Simulation summary

With RPBE//rev-vdW-DF2, we obtain for Ir(acac)(CO)2 on the Ir(211) surface with a preadsorbed O coverage of 7.7 nm⁻² (1.82 nm² cell, acac: acetylacetonate) (remark: the same calculation in rev-vdW-DF2 missed its lab check on clean surfaces; an adsorbed state may be short-lived; it may split as it lands) a binding energy to the surface (negative if bound) of 1.96 eV and an adsorption energy penalty vs. the clean surface (positive = weaker binding) of 3.93 eV.

With r2SCAN+rVV10, we obtain for pyridine adsorbed on GaN(0001), with three F for every four top Ga atoms (molecularly adsorbed at 0.95 per nm²) (remark: not checked against measurements; the slab has an unscreened polarization field; a bond of the surface opens) a ΔE_ads (negative means binding) of -2.14 eV.

With optB88-vdW//rev-vdW-DF2, we obtain for adsorbed Si2H6 on Rh(111) with preadsorbed F at 11.9 atoms/nm² (supercell area of 1.01 nm²) (remark: the same calculation in rev-vdW-DF2 missed its lab check on clean surfaces; an adsorbed state may be short-lived; it may split as it lands) a binding energy to the surface (negative if bound) of -0.92 eV.

With optB88-vdW//rev-vdW-DF2, we obtain for a H2 adsorbate on Si-terminated TaSi2(10-12) bearing 5.2 Cl atoms nm⁻² (supercell area of 1.53 nm²) (remark: the same calculation in rev-vdW-DF2 missed its lab check on clean surfaces) a binding energy to the surface (negative if bound) of -0.09 eV and an adsorption energy penalty vs. the clean surface (positive = weaker binding) of -0.02 eV.

Calculations on HCl adsorbed on Si-terminated Mo3Si(110) precovered with 11.8 O per nm² (1.35 nm² cell) with RPBE//rev-vdW-DF2 (remark: the same calculation in rev-vdW-DF2 missed its lab check on clean surfaces; the surface itself rearranges; an adsorbed state may be short-lived; the layer has a lower arrangement that the search missed) yield a binding energy to the surface (negative if bound) of 0.10 eV and an adsorption energy penalty vs. the clean surface (positive = weaker binding) of -0.02 eV.

With rev-vdW-DF2, we obtain for CH3CHNH/Pt(111) (remark: this method missed its lab check) a binding energy to the surface (negative if bound) of -1.49 eV and a ΔE_form with CH4, NH3 and H2 gases as the energy reference of 1.23 eV.

Calculations on BCl3 adsorbed on AlN(10-10), with one F on each top Al and one H on each top N (molecularly adsorbed at 1.08 per nm²) with ωB97M-V//r2SCAN+rVV10 (remark: not checked against measurements; at best metastable, as a reacted form is lower in r2SCAN+rVV10) yield a ΔE_ads (negative means binding) of -0.51 eV.

Calculations on hexafluorobutadiene adsorbed on bare monoclinic HfO2(001) (molecularly adsorbed at 0.95 per nm²) with ωB97M-V//r2SCAN+rVV10 (remark: not checked against measurements; the surface is metastable, as it has a lower form; at best metastable, as a reacted form is lower in r2SCAN+rVV10; a bond of the surface opens) yield a ΔE_ads (negative means binding) of -2.50 eV.